Calculated properties

Si2ON2 [Cmc21], W on Si's site, in the growth that favours it most | r2SCAN with HSE06 band edges | formation energy for E_F in the middle of the band gap: 4.02 eV
CsZn₂HP₂O₈ [Cmce], (010) surface, top layer a half layer of CsH, then O, from the bulk band edges | HSE06 hybrid DFT | ionization potential: 6.7 eV